| Formula | Symmetry | Method | Result |
|---|---|---|---|
| Cs2TlMoBr6 | Fm-3m | r2SCAN+U+rVV10 | distance between the nearest molybdenum and bromine atoms 2.61 Å; distance between the nearest thallium and bromine atoms 3.08 Å; distance between the nearest cesium and bromine atoms 4.03 Å |
| SrGd2PdO5 | P4/mbm | r2SCAN | distance between the nearest palladium and oxygen atoms 1.98 Å; distance between the nearest gadolinium and oxygen atoms 2.22 Å; distance between the nearest strontium and oxygen atoms 2.90 Å |
| Zr6Co2Ag | Immm | r2SCAN | Co–Co nearest-neighbor distance 2.51 Å; distance between the nearest zirconium and cobalt atoms 2.53 Å; distance between the nearest zirconium and silver atoms 2.85 Å |
| CaGa2As2 | P63/mmc | r2SCAN | Ga–Ga nearest-neighbor distance 2.45 Å; distance between the nearest gallium and arsenic atoms 2.52 Å; distance between the nearest calcium and arsenic atoms 3.00 Å |
| RbPb2BiO4 | C2 | r2SCAN | distance between the nearest bismuth and oxygen atoms 2.04 Å; distance between the nearest lead and oxygen atoms 2.13 Å; distance between the nearest rubidium and oxygen atoms 2.76 Å |
| Ca6Al2Bi | Immm | r2SCAN | Al–Al nearest-neighbor distance 2.57 Å; distance between the nearest calcium and aluminum atoms 3.15 Å; distance between the nearest calcium and bismuth atoms 3.33 Å |
| C15H16N2O6 | P21 | r2SCAN+rVV10 | distance between the nearest hydrogen and oxygen atoms 0.98 Å; distance between the nearest carbon and hydrogen atoms 1.08 Å; distance between the nearest carbon and oxygen atoms 1.20 Å; distance between the nearest carbon and nitrogen atoms 1.33 Å; C–C nearest-neighbor distance 1.39 Å; distance between the nearest oxygen and nitrogen atoms 1.39 Å |
| Th4Ge3N2 | C2/m | r2SCAN | distance between the nearest thorium and nitrogen atoms 2.20 Å; Ge–Ge nearest-neighbor distance 2.56 Å; distance between the nearest thorium and germanium atoms 2.97 Å |
| Heusler Ni2ZrIn | Fm-3m | r2SCAN | distance between the nearest nickel and indium atoms 2.71 Å; distance between the nearest nickel and zirconium atoms 2.71 Å |
| Nb2NiAu | P4/mmm | r2SCAN | Nb–Nb nearest-neighbor distance 2.76 Å; distance between the nearest nickel and gold atoms 2.76 Å |
| Sr2Pd5In3 | Ibam | r2SCAN | distance between the nearest palladium and indium atoms 2.66 Å; distance between the nearest strontium and palladium atoms 3.30 Å |
| Nb4VIr5 | P4/mmm | r2SCAN | distance between the nearest vanadium and iridium atoms 2.61 Å; distance between the nearest niobium and iridium atoms 2.79 Å |
| NH4ZnBr3 | P1 | r2SCAN+rVV10 | distance between the nearest nitrogen and hydrogen atoms 1.02 Å; distance between the nearest hydrogen and bromine atoms 2.26 Å; distance between the nearest zinc and bromine atoms 2.34 Å |
| Ba2AuP | R3m | r2SCAN+rVV10 | distance between the nearest barium and phosphorus atoms 3.15 Å; distance between the nearest barium and gold atoms 3.44 Å |
| In6SnBr8 | R-3 | r2SCAN+rVV10 | distance between the nearest tin and bromine atoms 2.95 Å; distance between the nearest indium and bromine atoms 3.01 Å |
| NiRh4IrGa2 | P4/mmm | r2SCAN | distance between the nearest nickel and rhodium atoms 2.59 Å; distance between the nearest rhodium and gallium atoms 2.59 Å; distance between the nearest rhodium and iridium atoms 2.67 Å |